- Σ13(320) grain boundary in copper with sulfur replacing the host atom at the compressed site: r²SCAN segregation energy per defect -0.398 eV, grain boundary excess energy 0.572 J/m^2, grain boundary excess volume 0.900 Å, grain boundary specific resistivity 0.7093 fΩ m²
- amorphous Ti<sub>0.62</sub>(Si,Ge)0.38 contact on Si<sub>0.5</sub>Ge<sub>0.5</sub> (sample 3) with the Ge atom at site 3 of layer 1 (coordinated to 3 Ti, 1 Ge and 2 Si) replaced by B: r2SCAN (VASP, relaxed) segregation energy E<sub>seg</sub> from the bulk 0.13 eV, electron Schottky barrier shift Δφ<sub>Bn</sub> 0.0287 eV, volume expansion caused by the dopant -9.59 Å3